First-principles data

Calculations on Cu2BeGeTe4 (I-4) with AMSET without the carriers' screening of phonons (r2SCAN's bands fitted to HSE06's, with spin-orbit coupling) yield a μe (n = 10¹⁹ cm⁻³, 300 K, AMSET) of 315 cm² V⁻¹ s⁻¹.